We ran ωB97X-D3(BJ) on gaseous TaF(NH2) (name: amidofluorotantalum) (remark: a ground state's spin is unsure) and found that its Ta-F distance is 1.876 Å, its Ta-N distance is 1.948 Å and its F-Ta-N angle is 144 degrees.
We ran ωB97X-D3(BJ) on the gas-phase abstraction TaF5 + SiCl3 → TaF4 + SiCl3F and found that its Ta-F distance (reacting bond in the first reactant) is 1.85 Å, its Ta-F Mayer bond order (reacting bond in the first reactant) is 1.07 and its Hirshfeld charge on the Ta in the first reactant is 1.04 e.
We ran ωB97X-D3(BJ) on gaseous TaF2Cl3⁻ (doublet, anion of: trichlorodifluorotantalum) and found that its Ta-F distance (center to ligand) is 1.888 Å, its shortest Ta-Cl distance (center to ligand) is 2.346 Å, its longest Ta-Cl distance (center to ligand) is 2.424 Å, its smallest Cl-Ta-Cl angle is 93 degrees, its largest Cl-Ta-Cl angle is 174 degrees and its smallest Cl-Ta-F angle is 89 degrees.
We ran ωB97X-D3(BJ) on the gas-phase proton-transfer reaction TaF5 + CH3OH → Ta(CH3O)F4 + HF and found that its Ta-F distance (reacting bond in the first reactant) is 1.85 Å, its Ta-F Mayer bond order (reacting bond in the first reactant) is 1.07, its Hirshfeld charge on the Ta in the first reactant is 1.04 e, its H-O distance (reacting bond in the second reactant) is 0.96 Å and its H-O Mayer bond order (reacting bond in the second reactant) is 0.98.
When gaseous TaF3(OH)⁺ (singlet, cation of: trifluoro(hydroxo)tantalum) is calculated with ωB97X-D3(BJ), the Ta-F distance (center to ligand) is 1.815 Å, the Ta-O distance is 1.797 Å, the F-Ta-F angle is 110 degrees and the F-Ta-O angle is 109 degrees.
When gaseous TaFCl⁻ (triplet, anion of: chlorofluorotantalum) is calculated with ωB97X-D3(BJ) (remark: a ground state's spin is unsure), the Ta-F distance is 1.909 Å, the Ta-Cl distance is 2.371 Å and the Cl-Ta-F angle is 180 degrees.
When the TaF5 + SiH2Cl2 → Ta(SiHCl2)F4 + HF silylation transition state in the gas phase (singlet PES) is calculated with ωB97X-D3(BJ), the Ta-F distance (breaking bond) is 2.23 Å, the Ta-F Mayer bond order (breaking bond) is 0.39, the H-Si distance (breaking bond) is 1.96 Å, the H-Si Mayer bond order (breaking bond) is 0.27, the Ta-Si distance (forming bond) is 2.80 Å and the Ta-Si Mayer bond order (forming bond) is 0.50.
We ran ωB97X-D3(BJ) on the pre-reaction complex of the gas-phase protolysis TaF5 + (CH3)3CNH2 → Ta((CH3)3CNH)F4 + HF (spin multiplicity 1) and found that its Ta-F distance (bond that the reaction breaks) is 1.89 Å, its Ta-F Mayer bond order (bond that the reaction breaks) is 0.99, its H-N distance (bond that the reaction breaks) is 1.02 Å, its H-N Mayer bond order (bond that the reaction breaks) is 0.95, its Ta-N distance (bond that the reaction forms) is 2.31 Å and its Ta-N Mayer bond order (bond that the reaction forms) is 0.46.
When gas-phase protolytic ligand exchange between TaF5 and (CH3)3CNH2 forming Ta((CH3)3CNH)F4 and HF is calculated with ωB97X-D3(BJ), the Ta-F distance (reacting bond in the first reactant) is 1.85 Å, the Ta-F Mayer bond order (reacting bond in the first reactant) is 1.07, the Hirshfeld charge on the Ta in the first reactant is 1.04 e, the H-N distance (reacting bond in the second reactant) is 1.02 Å and the H-N Mayer bond order (reacting bond in the second reactant) is 0.99.
We ran ωB97X-D3(BJ) on gaseous TaFCl4⁻ (doublet, anion of: tetrachlorofluorotantalum) and found that its Ta-F distance is 1.871 Å, its shortest Ta-Cl distance (center to ligand) is 2.341 Å, its longest Ta-Cl distance (center to ligand) is 2.415 Å, its smallest Cl-Ta-Cl angle is 91 degrees, its largest Cl-Ta-Cl angle is 177 degrees and its smallest Cl-Ta-F angle is 89 degrees.
When gaseous TaF2(OH)⁻ (doublet, anion of: difluoro(hydroxo)tantalum) is calculated with ωB97X-D3(BJ), the Ta-F distance (center to ligand) is 1.916 Å, the Ta-O distance is 1.963 Å, the F-Ta-F angle is 147 degrees, the smallest F-Ta-O angle is 106 degrees and the largest F-Ta-O angle is 107 degrees.
We ran ωB97X-D3(BJ) on gaseous TaFCl3 (name: trichlorofluorotantalum) and found that its Ta-F distance is 1.863 Å, its Ta-Cl distance (center to ligand) is 2.280 Å, its smallest Cl-Ta-Cl angle is 102 degrees, its largest Cl-Ta-Cl angle is 124 degrees, its smallest Cl-Ta-F angle is 101 degrees and its largest Cl-Ta-F angle is 129 degrees.
We ran ωB97X-D3(BJ) on the gas-phase abstraction reaction of TaF5 with CH3 to give TaF4 and CH3F and found that its Ta-F distance (reacting bond in the first reactant) is 1.85 Å, its Ta-F Mayer bond order (reacting bond in the first reactant) is 1.07 and its Hirshfeld charge on the Ta in the first reactant is 1.04 e.
When the vapor-phase ligand metathesis of TaF5 with AlH3 giving TaHF4 and AlH2F is calculated with ωB97X-D3(BJ), the Ta-F distance (reacting bond in the first reactant) is 1.85 Å, the Ta-F Mayer bond order (reacting bond in the first reactant) is 1.07, the Hirshfeld charge on the Ta in the first reactant is 1.04 e, the Al-H distance (reacting bond in the second reactant) is 1.59 Å, the Al-H Mayer bond order (reacting bond in the second reactant) is 0.95 and the Hirshfeld charge on the Al in the second reactant is 0.49 e.
When the transition state for the gas-phase protolysis reaction TaF5 + HCl → TaClF4 + HF (singlet PES) is calculated with ωB97X-D3(BJ), the Ta-F distance (breaking bond) is 2.08 Å, the Ta-F Mayer bond order (breaking bond) is 0.55, the H-Cl distance (breaking bond) is 1.52 Å, the H-Cl Mayer bond order (breaking bond) is 0.54, the Ta-Cl distance (forming bond) is 2.57 Å and the Ta-Cl Mayer bond order (forming bond) is 0.57.